Calculated properties

- amorphous Ga-Zn mixed oxide with a molar Ga-to-Zn ratio of 5:1, O atom (bonded to 2 Ga; to 2 Ga and 1 Zn without the defect; 1.55 Å from the defect) at interstitial H (charge +1; as a hydroxyl; nearest metals Ga at 2.3 Å, Ga at 2.5 Å, Zn at 2.6 Å, Ga at 2.6 Å and Zn at 3.1 Å): r²SCAN (remark: not checked against measurements; a learned potential made the glass; without the cell's charged background, about 0.2 eV higher per unit of positive charge; with the core hole its sign may differ) initial-state chemical shift of the O 1s binding energy from its mean in the defect-free film 0.00 eV, defect-induced initial-state shift in the O 1s binding energy of the same atom 0.10 eV